When the reaction CH3NCH2* + O* → CH3NCH* + OH* on Mo(321) is calculated with RPBE//rev-vdW-DF2 (remark: not checked against measurements), the ΔEr (each adsorbed species calculated separately) is 0.25 eV.